Simulation summary

Mo2Sb3P2 [Pmm2] / r2SCAN+rVV10 / E_form: -0.30 eV atom⁻¹
GaSiO2(BO3) [P21] / DFT (r2SCAN) / E_form: -2.54 eV atom⁻¹
Mn2Al9 [C2/m] / DFT (r2SCAN) / shear elastic modulus: 61 GPa / Young's modulus: 149 GPa
LiNiO2 [Cc] / r2SCAN+U / maximum on-site magnetic moment: 0.99 μ_B / magnetisation μ0M: 0.00 T / energetic preference for ferromagnetism over the lowest-lying alternative ordering: -6.4 meV per magnetic atom
V2SiO4 [Pnma] / DFT (r2SCAN) / ρ: 4.22 g/cm³ / decomposition energy ΔEd (compound minus competing phases): 52 meV atom⁻¹ / atomisation energy per atom: 6.19 eV atom⁻¹
Nb4Si3 [C2/c] / DFT (r2SCAN) / mean atomic volume: 16.0 Å³/atom
zeta-Fe2N / DFT-PBEsol / net spin moment: 0.00 μB per atom [observed: saturation moment per atom = 0.033 μB (ζ)]
Mn4Rh2IrPt [I4/mmm] / DFT (r2SCAN) / shear elastic modulus: 102 GPa / Young's modulus: 256 GPa
Ca4HfAs4 [P2_12_12_1] / PET-MAD, harmonic, on a structure that the potential relaxed and DFT didn't / lowest Γ-point optical phonon frequency from a machine-learned potential (negative if imaginary): 42 cm⁻¹ / highest Γ-point phonon frequency without LO-TO splitting (machine-learning potential): 258 cm⁻¹ / MLIP-predicted frequency of the softest cell-doubling mode (negative for an unstable mode): 27 cm⁻¹ / most negative phonon frequency (MLIP, 0 if no imaginary modes): 0 cm⁻¹ / phonon ω_max (MLIP): 262 cm⁻¹ / average phonon frequency from a machine-learning interatomic potential: 150 cm⁻¹
In2GeSe4 [C2/m], (100) surface / r2SCAN+rVV10 / surface energy: 0.26 J/m²
ZnSnSiO5 [P2_1/c] / r2SCAN+rVV10 / mean atomic volume: 12.3 Å³/atom
V3SiC2 [P6_3/mmc] / DFT (r2SCAN) / B0: 237 GPa
MoAl12 [Im-3] / DFT (r2SCAN) / ρ: 3.26 g/cm³ / decomposition energy ΔEd (compound minus competing phases): 15 meV atom⁻¹ / atomisation energy per atom: 3.86 eV atom⁻¹ / DOS at the Fermi level: 0.27 per eV per atom [observed: density = 3.28 g/cm³ (pycnometric)]
ScSn3Bi5 [P4/nmm] / r2SCAN+rVV10 / mean atomic volume: 30.4 Å³/atom
CrNb14N15 [P-62m] / DFT (r2SCAN) / mean atomic volume: 11.3 Å³/atom
YScZrO5 [P-1] / DFT (r2SCAN) / ρ: 5.03 g/cm³
K3OsNb2O6(BO3)2 [Ima2] / hybrid DFT (HSE06) / E_form: -2.26 eV atom⁻¹
Ti8C2N3 [C2/m] / DFT (r2SCAN) / net spin moment: 0.00 μB per atom
Ti3Mn8Sn5 [Pm-3m] / DFT (r2SCAN) / mean atomic volume: 17.0 Å³/atom
Bi2S5 [I4] / r2SCAN+rVV10 / E_form: -0.24 eV atom⁻¹
KMgFe(PO4)2 [P2_1/c] / r2SCAN+U / E_form: -2.56 eV atom⁻¹
NiCoSnS4 [P4122] / r2SCAN+rVV10 / maximum on-site magnetic moment: 0.84 μ_B / magnetisation μ0M: 0.10 T / magnitude of the spin polarisation P at the Fermi energy: 100 % / energetic preference for ferromagnetism over the lowest-lying alternative ordering: 10 meV per magnetic atom
Sc2Se3 [Fddd] / DFT (r2SCAN) / ρ: 4.47 g/cm³ / decomposition energy ΔEd (compound minus competing phases): -100 meV atom⁻¹ / atomisation energy per atom: 5.10 eV atom⁻¹ [observed: density = 4.55 g/cm³ (Sc2S3 type, orthorhombic, 298 K), cohesive energy = 4.91 eV per atom (heats of formation)]
Fe2VO4 [P2_1/m] / r2SCAN+U (remark: the magnetic order is undecided) / maximum on-site magnetic moment: 3.44 μ_B / magnetisation μ0M: 0.76 T / energetic preference for ferromagnetism over the lowest-lying alternative ordering: -36.6 meV per magnetic atom [observed: Fe2VO4 (spinel, Fd-3m): saturation moment per atom = 0.103 μB]
NaNi4O8 [C2/m], (10-1) surface plane / DFT (r2SCAN) (remark: perhaps lowered by a distortion) / surface energy: 0.72 J/m²
ScRuSn2 [Cmce] / DFT (r2SCAN) / theoretical band gap: 0.00 eV
Fe4Mo2O9 [P-1] / r2SCAN+U / m_net per magnetic atom (spins free to rotate): 0.00 μ_B
BiB2Se6 [P1] / r2SCAN+rVV10 / net spin moment: 0.00 μB per atom
AgAlTi2O6 [P-3m1] / DFT (r2SCAN) / ρ: 5.13 g/cm³ / decomposition energy ΔEd (compound minus competing phases): 266 meV atom⁻¹ / atomisation energy per atom: 5.89 eV atom⁻¹
ZrAg3Si [Cmcm] / DFT (r2SCAN) / net spin moment: 0.00 μB per atom
Mn7Pd9 [I4/mmm], (111) surface / DFT (r2SCAN) / surface energy: 1.62 J/m²
Al2Ge2O7 [P2/m], (10-1) surface / DFT (r2SCAN) / surface energy: 1.20 J/m²